Calculations on Sc(cyclo[CCHCHCHCH])CpCl adsorbed on Sc/Si-terminated ScSi(010) (axes c < a < b) with rev-vdW-DF2 yield a nearest surface Si distance from adsorbate Sc of 2.98 Å, a shortest Sc(adsorbate)–Sc(surface) bond length of 3.35 Å, a nearest surface Sc distance from adsorbate C of 2.29 Å, a nearest surface Sc distance from adsorbate H of 2.28 Å, a nearest surface Sc distance from adsorbate Cl of 2.49 Å and a longest Sc-C bond length in the adsorbate of 2.54 Å.